Calculated properties

[DFT-r2SCAN] SrZrO₃ in Pnma: orientation-averaged linear CTE (100 K) = 4.2 ppm/K, orientation-averaged linear CTE (200 K) = 7.0 ppm/K, orientation-averaged linear CTE (300 K) = 8.2 ppm/K, orientation-averaged linear CTE (400 K) = 8.8 ppm/K, orientation-averaged linear CTE (500 K) = 9.1 ppm/K, orientation-averaged linear CTE (700 K) = 9.4 ppm/K; vs observed: linear thermal expansion coefficient 9.64 10⁻⁶/K (298 to 1273 K)
[DFT-r2SCAN] T1-Mo₅Si₃: orientation-averaged linear CTE (100 K) = 3.4 ppm/K, orientation-averaged linear CTE (200 K) = 5.8 ppm/K, orientation-averaged linear CTE (300 K) = 6.6 ppm/K, orientation-averaged linear CTE (400 K) = 7.0 ppm/K, orientation-averaged linear CTE (500 K) = 7.2 ppm/K, orientation-averaged linear CTE (700 K) = 7.4 ppm/K; vs observed: linear thermal expansion coefficient 6.7 10⁻⁶/K
[DFT-r2SCAN] ScTe in P6₃/mmc: orientation-averaged linear CTE (100 K) = 9.8 ppm/K, orientation-averaged linear CTE (200 K) = 13.2 ppm/K, orientation-averaged linear CTE (300 K) = 14.1 ppm/K, orientation-averaged linear CTE (400 K) = 14.4 ppm/K, orientation-averaged linear CTE (500 K) = 14.7 ppm/K, orientation-averaged linear CTE (700 K) = 15.0 ppm/K
[DFT-r2SCAN] YNi4As2 in P42/mnm: orientation-averaged linear CTE (100 K) = 7.9 ppm/K, orientation-averaged linear CTE (200 K) = 11.6 ppm/K, orientation-averaged linear CTE (300 K) = 12.6 ppm/K, orientation-averaged linear CTE (400 K) = 13.0 ppm/K, orientation-averaged linear CTE (500 K) = 13.2 ppm/K, orientation-averaged linear CTE (700 K) = 13.5 ppm/K
[DFT-r2SCAN] ε-Ni₃N: orientation-averaged linear CTE (100 K) = 5.0 ppm/K, orientation-averaged linear CTE (200 K) = 8.3 ppm/K, orientation-averaged linear CTE (300 K) = 9.7 ppm/K, orientation-averaged linear CTE (400 K) = 10.5 ppm/K, orientation-averaged linear CTE (500 K) = 10.9 ppm/K, orientation-averaged linear CTE (700 K) = 11.3 ppm/K; vs observed: Ni3N (hexagonal, P6322): linear thermal expansion coefficient 13 10⁻⁶/K
[DFT-r2SCAN] ScAl₇N₈ in Cm: orientation-averaged linear CTE (200 K) = 1.7 ppm/K, orientation-averaged linear CTE (300 K) = 3.2 ppm/K, orientation-averaged linear CTE (400 K) = 4.2 ppm/K, orientation-averaged linear CTE (500 K) = 4.7 ppm/K, orientation-averaged linear CTE (700 K) = 5.3 ppm/K, orientation-averaged linear CTE (1000 K) = 5.7 ppm/K
[DFT-r2SCAN] Hf₂Ge in I4/mcm: orientation-averaged linear CTE (1000 K) = 8.0 ppm/K, orientation-averaged linear CTE (1300 K) = 8.1 ppm/K
[DFT-r2SCAN] Sc₆Al₂O in Fm3̄m: orientation-averaged linear CTE (100 K) = 5.9 ppm/K, orientation-averaged linear CTE (200 K) = 9.8 ppm/K, orientation-averaged linear CTE (300 K) = 11.0 ppm/K, orientation-averaged linear CTE (400 K) = 11.6 ppm/K, orientation-averaged linear CTE (500 K) = 11.9 ppm/K, orientation-averaged linear CTE (700 K) = 12.1 ppm/K
[DFT-r2SCAN] alpha-MoGe₂: orientation-averaged linear CTE (1000 K) = 8.5 ppm/K, orientation-averaged linear CTE (1300 K) = 8.5 ppm/K
[DFT-r2SCAN] HfCuSiAs in P4/nmm: orientation-averaged linear CTE (100 K) = 7.0 ppm/K, orientation-averaged linear CTE (200 K) = 10.0 ppm/K, orientation-averaged linear CTE (300 K) = 10.8 ppm/K, orientation-averaged linear CTE (400 K) = 11.2 ppm/K, orientation-averaged linear CTE (500 K) = 11.3 ppm/K, orientation-averaged linear CTE (700 K) = 11.5 ppm/K
[DFT-r2SCAN] YZnPO in R3̄m: orientation-averaged linear CTE (1000 K) = 11.6 ppm/K, orientation-averaged linear CTE (1300 K) = 11.6 ppm/K
[DFT-r2SCAN] famatinite Cu3SbS4 in I-42m: orientation-averaged linear CTE (1000 K) = 13.6 ppm/K, orientation-averaged linear CTE (1300 K) = 13.9 ppm/K
[DFT-r2SCAN] Cr2AlC MAX phase in P63/mmc: orientation-averaged linear CTE (100 K) = 3.3 ppm/K, orientation-averaged linear CTE (200 K) = 7.4 ppm/K, orientation-averaged linear CTE (300 K) = 9.4 ppm/K, orientation-averaged linear CTE (400 K) = 10.3 ppm/K, orientation-averaged linear CTE (500 K) = 10.9 ppm/K, orientation-averaged linear CTE (700 K) = 11.4 ppm/K; vs observed: linear thermal expansion coefficient 12.8 10⁻⁶/K (211 MAX phase, polycrystal, dilatometry)
[DFT-r2SCAN] HfNi₂Si₂ in I4/mmm: orientation-averaged linear CTE (1000 K) = 10.1 ppm/K, orientation-averaged linear CTE (1300 K) = 10.2 ppm/K
[r2SCAN+rVV10] Y2C electride in R-3m: orientation-averaged linear CTE (100 K) = 3.8 ppm/K, orientation-averaged linear CTE (200 K) = 6.1 ppm/K, orientation-averaged linear CTE (300 K) = 7.0 ppm/K, orientation-averaged linear CTE (400 K) = 7.4 ppm/K, orientation-averaged linear CTE (500 K) = 7.6 ppm/K, orientation-averaged linear CTE (700 K) = 7.8 ppm/K
[r2SCAN+U] CaMnSi₂O₆ in C2/c: orientation-averaged linear CTE (100 K) = 4.5 ppm/K, orientation-averaged linear CTE (200 K) = 7.4 ppm/K, orientation-averaged linear CTE (300 K) = 8.7 ppm/K, orientation-averaged linear CTE (400 K) = 9.4 ppm/K, orientation-averaged linear CTE (500 K) = 9.8 ppm/K, orientation-averaged linear CTE (700 K) = 10.3 ppm/K
[DFT-r2SCAN] Ba₂H₃Br in P3̄m1: orientation-averaged linear CTE (100 K) = 17.1 ppm/K, orientation-averaged linear CTE (200 K) = 21.0 ppm/K, orientation-averaged linear CTE (300 K) = 24.0 ppm/K, orientation-averaged linear CTE (400 K) = 26.0 ppm/K, orientation-averaged linear CTE (500 K) = 27.0 ppm/K
[DFT-r2SCAN] Mn₃Pt in P4̄m2: orientation-averaged linear CTE (100 K) = 8.8 ppm/K, orientation-averaged linear CTE (200 K) = 12.0 ppm/K, orientation-averaged linear CTE (300 K) = 12.8 ppm/K, orientation-averaged linear CTE (400 K) = 13.1 ppm/K, orientation-averaged linear CTE (500 K) = 13.3 ppm/K, orientation-averaged linear CTE (700 K) = 13.3 ppm/K
[DFT-r2SCAN] ZnSb2O4 in P42/mbc: orientation-averaged linear CTE (200 K) = 8.5 ppm/K, orientation-averaged linear CTE (300 K) = 9.8 ppm/K, orientation-averaged linear CTE (400 K) = 10.5 ppm/K, orientation-averaged linear CTE (500 K) = 10.8 ppm/K, orientation-averaged linear CTE (700 K) = 11.1 ppm/K, orientation-averaged linear CTE (1000 K) = 11.3 ppm/K
[DFT-r2SCAN] YWB4 in Pbam: orientation-averaged linear CTE (1000 K) = 7.3 ppm/K, orientation-averaged linear CTE (1300 K) = 7.4 ppm/K
[DFT-r2SCAN] Sc₆MoO₁₂ in R3̄: orientation-averaged linear CTE (1000 K) = 9.8 ppm/K, orientation-averaged linear CTE (1300 K) = 9.9 ppm/K
[DFT-r2SCAN] Sr₅V₃O₁₃ in P6₃/m: orientation-averaged linear CTE (1000 K) = 12.9 ppm/K
[DFT-r2SCAN] β-SiC: orientation-averaged linear CTE (100 K) = 0.2 ppm/K, orientation-averaged linear CTE (200 K) = 1.2 ppm/K, orientation-averaged linear CTE (300 K) = 2.5 ppm/K, orientation-averaged linear CTE (400 K) = 3.4 ppm/K, orientation-averaged linear CTE (500 K) = 4.0 ppm/K, orientation-averaged linear CTE (700 K) = 4.6 ppm/K; vs observed: linear thermal expansion coefficient 4 10⁻⁶/K (β, polycrystal, 293 to 1273 K, CVD, theoretically dense)
[DFT-r2SCAN] MgCuP in Pnma: orientation-averaged linear CTE (100 K) = 10.9 ppm/K, orientation-averaged linear CTE (200 K) = 16.1 ppm/K, orientation-averaged linear CTE (300 K) = 17.7 ppm/K, orientation-averaged linear CTE (400 K) = 18.3 ppm/K, orientation-averaged linear CTE (500 K) = 18.6 ppm/K, orientation-averaged linear CTE (700 K) = 18.9 ppm/K
[DFT-r2SCAN] IrGe in Pnma: orientation-averaged linear CTE (1000 K) = 9.0 ppm/K, orientation-averaged linear CTE (1300 K) = 9.1 ppm/K
[DFT-r2SCAN] Ta₆Zn₇ in R3̄m: orientation-averaged linear CTE (1000 K) = 9.3 ppm/K, orientation-averaged linear CTE (1300 K) = 9.4 ppm/K
[DFT-r2SCAN] marcasite-type RuSb₂: orientation-averaged linear CTE (100 K) = 4.6 ppm/K, orientation-averaged linear CTE (200 K) = 6.7 ppm/K, orientation-averaged linear CTE (300 K) = 7.2 ppm/K, orientation-averaged linear CTE (400 K) = 7.4 ppm/K, orientation-averaged linear CTE (500 K) = 7.5 ppm/K, orientation-averaged linear CTE (700 K) = 7.6 ppm/K
[r2SCAN+U] Fe2O3 in Ia-3: orientation-averaged linear CTE (100 K) = 2.2 ppm/K, orientation-averaged linear CTE (200 K) = 5.6 ppm/K, orientation-averaged linear CTE (300 K) = 7.4 ppm/K, orientation-averaged linear CTE (400 K) = 8.2 ppm/K, orientation-averaged linear CTE (500 K) = 8.7 ppm/K, orientation-averaged linear CTE (700 K) = 9.1 ppm/K; vs observed: Fe2O3 (α, R-3c): linear thermal expansion coefficient 8 10⁻⁶/K
[DFT-r2SCAN] Sc₂S₃ in Fddd: orientation-averaged linear CTE (1000 K) = 11.9 ppm/K, orientation-averaged linear CTE (1300 K) = 11.9 ppm/K
[DFT-r2SCAN] Zr₃Al₄C₆ in R3̄m: orientation-averaged linear CTE (1000 K) = 7.9 ppm/K, orientation-averaged linear CTE (1300 K) = 8.0 ppm/K
[DFT-r2SCAN] beta-MoSi₂: orientation-averaged linear CTE (1000 K) = 8.4 ppm/K, orientation-averaged linear CTE (1300 K) = 8.4 ppm/K
[DFT-r2SCAN] CaRhIn in Pnma: orientation-averaged linear CTE (100 K) = 9.4 ppm/K, orientation-averaged linear CTE (200 K) = 12.0 ppm/K, orientation-averaged linear CTE (300 K) = 12.6 ppm/K, orientation-averaged linear CTE (400 K) = 12.9 ppm/K, orientation-averaged linear CTE (500 K) = 13.0 ppm/K, orientation-averaged linear CTE (700 K) = 13.1 ppm/K